Computed values

According to hybrid DFT (HSE06), Zn-on-Hf substitutional defect near the amorphous HfO₂/amorphous InGaZn₄O₇ heterointerface (4.7 Å deep in the a-HfO₂ layer measured from interface 1, bonded to 7 O) (remark: one site in one model; its depth differs with its charge; this method missed its lab check) has a transition level above valence band of amorphous InGaZn4O7 (0/-2) of 1.67 eV, a transition level below conduction band of amorphous InGaZn4O7 (0/-2) of 0.80 eV, a transition level above valence band of amorphous HfO2 (0/-2) of 1.51 eV and a transition level below conduction band of amorphous HfO2 (0/-2) of 4.04 eV.
According to DFT (r2SCAN), complex of one oxygen vacancy and 2 hydrogen atoms near the a-Al₂O₃/a-InGaZn₄O₇ interface (0.2 Å deep in a-InGaZn₄O₇, measured from interface 2) (remark: one site in one model; one charge is only metastable; includes a wider rearrangement of the stack; the same calculation in HSE06 missed its lab check) has a transition level above valence band of amorphous InGaZn4O7 (+2/+1) of 3.15 eV and a transition level above valence band of amorphous InGaZn4O7 (+2/0) of 2.22 eV.